Within PBEsol, calcium pyrovanadate [C2/m, no. 12] (remark: doubtful) is found to have a hole effective mass m_h* harmonically averaged over directions of 3.858 mₑ.

Within PET-OMat-S (machine-learned potential), Ba2AlTaO6 [Fm-3m] (at 5 GPa) is found to have a κ_l,avg (300 K) of 9.023 W/(m·K) and a directionally averaged lattice thermal conductivity at room temperature without isotope scattering of 9.065 W/(m·K).